At the r2SCAN+rVV10 with PBEsol's Born charges and ε∞ level, perovskite-structured CaTiO3 ((110) film at +2% biaxial strain, space group Pna21, pseudocubic axes a ≤ b, single domain at 0 K and fixed strain) (remark: this method missed its lab check; the cell is polar, so this may be a frozen ferroelectric's response; r2SCAN+rVV10 overestimates undoped CaTiO3's permittivity) shows a mean static permittivity of 180, a static permittivity normal to the film of 218, a static permittivity along a of 234, a static permittivity along b of 234 and a static permittivity along c of 72.9.